| Crystal | Space group | Case | Method | Remark | Result |
|---|---|---|---|---|---|
| Cs3IrF6 | C2/m | (010) surface, 9.6 Å film | r2SCAN | - | surface energy per unit area 0.34 J m⁻² |
| ordered WSe₁.₅Te₀.₅ | Pm | ultrathin sheet, 2L | r2SCAN+rVV10 | doubtful | E_vac − E_F 5.29 eV |
| CaLaPd4Ga2 | P-6m2 | (11-20) surface, 10.9 Å film | TM | - | E_vac − E_F 3.63 eV |
| AlB2-type MgB2 | P6/mmm | Ge substituting for Mg, 1 in 8 | LDA | - | substitution energy 1.95 eV |
| SrRh₂Zn | - | (112̄0) surface slab, ~11 Å thick, indexed on the ordered crystal's axes, outermost Rh replaced by Co | r2SCAN | - | E_vac − E_F 3.59 eV |
| Rb₂LaBiS₄ | P2/m | Sr on the La site (Sr_La), 1 in every 4 substituted | r2SCAN | - | unit cell dimension a 7.329 angstrom; b-axis length 4.245 angstrom; lattice parameter c 8.064 angstrom; average nearest-neighbor distance at the 6-coordinate dopant site 2.981 angstrom; relative change in volume per atom 0.031 % |
| IrCo₂NiGa₄ | R3̄m | (101̄0) surface, d_slab = 4.7 Å | PBEsol | - | E_vac − E_F 4.64 eV |
| YIrSn | Pnma | Pd on the Ir site (Pd_Ir), 1 in every 8 substituted | HSE06 | - | substitution energy -0.33 eV |